{"formula": "aluminium nitride (AlN)", "case": "Cr_{Al}, charge 0, spin 3/2, about Cs symmetry, nucleus: Al with 4 N at 1.88 to 1.90 Å, 3.03 Å from the atom with the most spin, mean of 2 alike", "xc": "DD-PBE0 on HSE06 geometries", "quadrupole coupling eQVzz/h of ²⁷Al [MHz]": 1.88, "net spin on the atom (in its Voronoi cell) [electrons]": 0.004}